We ran HSE06-D3(BJ)//r2SCAN+rVV10 on the etch step (*O)SiF3 + HF(g) → *OH + SiF4(g) (HF breaking the last Si-O back bond; once the site has reacted with 2 HF; the site also has a dative bond to *NH2) on amorphous Si2N2O surface bearing 1.7 NH2 groups, 3.4 OH groups and 3.4 NH groups per square nanometer (at the Si that starts bonded to F at 1.64, F at 1.64, F at 1.67, N at 1.75 and O at 1.77 Å, whose 1.77 Å bond breaks, 1.18 nm² cell) (remark: one patch of a glass that a learned potential made; one site of one small amorphous model; the reference surface relaxed to a lower form; the surface is metastable, as it has a lower form) and found that its computed Eg of the thin slab before reaction, surface states included is 5.27 eV, its vacuum-aligned HOMO level of the starting slab is -6.76 eV and its E_LUMO − E_vac of the slab before reaction is -1.49 eV. When a F atom occupying an O lattice site next to a Ga atom occupying an Al lattice site in α-Al2O3 (defect charge of -1) is calculated with r²SCAN (remark: such values missed their lab check), the mean O 1s BE shift vs. defect-free bulk in the initial-state approximation (2 atoms 2.6 Å from the defect centre, lower-valued of 2 groups at this distance) is -1.22 eV, the O 1s BE shift vs. defect-free bulk in the initial-state approximation (single atom 2.6 Å from the defect centre, higher-valued of 2 environments at this distance) is 0.01 eV, the initial-state shift in O 1s core-electron binding energy (ΔCEBE) from its perfect-crystal value, for a single atom 2.7 Å from the defect center is -1.00 eV, the initial-state shift in O 1s core-electron binding energy (ΔCEBE) from its perfect-crystal value, for a single atom 2.8 Å from the defect center is -1.07 eV, the initial-state shift in O 1s core-electron binding energy (ΔCEBE) from its perfect-crystal value, for a single atom 3.0 Å from the defect center is -0.20 eV and the initial-state O 1s ΔBE referenced to the defect-free host (1 atom, distance to defect center 3.2 Å, algebraic minimum over 2 nonequivalent sites at that distance) is -0.61 eV. When wurtzite Al0.67Sc0.33N doped with 8.33% B on the cation sites ((0001) thin film under -3% biaxial strain, one quasirandom Al28Sc16B4N48 supercell, monodomain state) is calculated with r2SCAN+rVV10, the clamped-ion piezoelectric coefficient e33 is -0.62 C/m², the internal-strain part of the piezoelectric stress constant e33 is 2.09 C/m² and the unrelaxed-ion elastic constant C33 is 413 GPa. When clean anatase TiO2(101) with adsorbed Co(CO)3(NO) (intact molecule, surface coverage 0.86 nm^-2) is calculated with r2SCAN+rVV10, the deformation energy of the substrate is 0.05 eV, the adsorbate preparation energy is 0.05 eV, the adsorbate-surface interaction energy E_int at the adsorbed geometry is -0.86 eV and the non-local van der Waals contribution to the adsorption energy is -0.38 eV. When the reaction cyclo[CH(SiH)CHCHCHCH]* → cyclo[CH(Si)CHCHCHCH]* + H* on Si-terminated ZrSi2(021) (axes c < a < b) is calculated with rev-vdW-DF2 (remark: this method missed its lab check; the barrier may be too low, as DFT didn't follow the whole path), the forward activation barrier from the adsorbed reactant is 0.40 eV. When the band of the symmetric Si-H stretch of SiH3 bonded to Ge (2 modes per cell) at the reacting site after the step Si2H6(g) → SiH3* + SiH3* (at two bonded surface atoms (bare Ge and bare Ge)) on Si(110) surface with all other sites capped by H (A_cell = 1.3 nm²) is calculated with rev-vdW-DF2 (remark: the product may have lower forms), the mean bond distance of the stretching bonds is 1.498 Å. We ran HISS on a stack of pseudomorphic Si0.5Ge0.5 on Si(001) (IF2) (remark: not checked against measurements) and found that its conduction band offset (CBM of Si less that of Si0.5Ge0.5) is -0.13 eV. When the reaction cyclo[C(CHCH)CHCHCHCH]* + O* → cyclo[C(CHC)CHCHCHCH]* + OH* on Rh(111) is calculated with RPBE//rev-vdW-DF2, the Ea relative to separately adsorbed reactants is 1.38 eV. We ran rev-vdW-DF2 on solid Ga(py)I3 (molecular crystal, space group P-1, 2 formula units per primitive cell) (remark: this method missed its lab check on differences between like compounds; this functional's sublimation energies depend on the pseudopotentials) and found that its sublimation energy excluding zero-point and thermal contributions is 120.9 kJ/mol, its heat of sublimation at 298 K is 115.7 kJ/mol, its static sublimation energy without molecular relaxation is 124.1 kJ/mol and its molecular relaxation energy (gas-phase minimum minus isolated molecule at its crystal geometry) is -3.2 kJ/mol. We ran GGA-PBEsol on pseudomorphic Mo on Au(111) (remark: the same calculation in r2SCAN+rVV10 missed its lab check on wetting) and found that its formation energy per atom of monolayer 1 relative to the unstrained bulk metal (negative = wetting) is 1.54 eV, its per-atom energy of added monolayer 2 with the unstrained bulk metal as zero is -0.16 eV, its per-atom energy of added monolayer 3 with the unstrained bulk metal as zero is 0.42 eV, its surface energy change Δγ at 1 ML, with the film metal referenced to its bulk is 3.42 J/m^2, its average energy per atom to desorb the whole first monolayer as free atoms is 5.58 eV and its energy cost per atom of placing the first monolayer in the second layer, with the substrate's top layer above it is -0.82 eV. When gaseous CF3Cl (name: chlorotrifluoromethane) is calculated with B2GP-PLYP-D3(BJ)//ωB97X-D3(BJ) (remark: not checked against measurements; spin-contaminated), the VDE of the anion (substantial bond elongation) is 3.43 eV. We ran rev-vdW-DF2 on r2SCAN+rVV10 geometries on the reaction Ti-O + H2O → Ti-OH + H-O of one molecule with one Ti-O bond in a-TiSi2O6 (for cleavage of one 1.75 Å bond selected for a low transition-state energy, where the attacked Ti has 4 O neighbors and the departing O has 2 Ti neighbors, with an Ti–O–Ti angle of 99°) (remark: the same calculation in r2SCAN+rVV10 missed its lab check on reaction energies; a learned potential made the glass; other bonds change too; the search is unsure in glasses with a metal; the attacked bond doesn't fully break; counted from a lower form of the glass) and found that its reaction energy relative to the gas-phase molecule and the pristine glass (negative = exothermic) is -0.97 eV.